At the DFT (r2SCAN) level, AgCrZrS4 [Imma] shows a Δa/a (%) per 1% ΔV/V of 0.35, a Δb/b (%) per 1% ΔV/V of 0.22 and a percent c-axis strain at 1% volumetric strain of 0.43.